Ti36In18N17Se (space group P-3m1, no. 164), no spin | r²SCAN | formation energy from the elements: -1.16 eV per atom
Ta2CN (space group P4/mmm, no. 123) | RPBE (remark: −0.29 eV on another face) | N adsorption energy (RPBE): -0.04 eV
diamond-cubic Ge (space group Fd-3m) | r²SCAN | mass per unit volume: 5.28 g/cm^3 | E_coh per atom: 3.88 eV per atom [expt.: density = 5.35 g/cm³ (diamond type), cohesive energy = 372 kJ/mol (bulk heat of sublimation)]
Fe5Ni (space group Cmmm, no. 65), (151) face | r²SCAN | surface formation energy: 2.57 J/m2